DFT results

With B3LYP-D4/C-PCM with no outer waters, we obtain for the uncharged aqueous species [Ta(C4H5NO4)(OH)3] (distorted octahedral, singlet, ligand bound by 1 amine N and 2 carboxyl O; ligand, in any protonation state: iminodiacetate) a shortest Ta–O(carboxyl) bond length of 2.067 Å, a maximum bond length d(Ta–O) to the ligand's carboxyl oxygen of 2.085 Å, a Ta–N(amine) bond length of 2.346 Å, a minimum tantalum–oxygen bond length to an OH ligand of 1.895 Å and a max. tantalum–hydroxide bond length r(Ta–OH) of 1.921 Å.

Calculations on the uncharged aqueous species [Ta(C10H12N2O8)(OH)(H2O)] (square antiprismatic, singlet, ligand bound by 2 amine N and 4 carboxyl O; ligand, in any protonation state: ethylenediaminetetraacetate) with B3LYP-D4/C-PCM with no outer waters yield a shortest Ta–O(carboxyl) bond length of 2.037 Å, a maximum bond length d(Ta–O) to the ligand's carboxyl oxygen of 2.072 Å, a shortest bond length from Ta to the ligand's amine N of 2.417 Å, a longest bond length from Ta to the ligand's amine N of 2.474 Å, a Ta–OH bond length of 1.961 Å and a distance between tantalum and the coordinated water oxygen of 2.303 Å.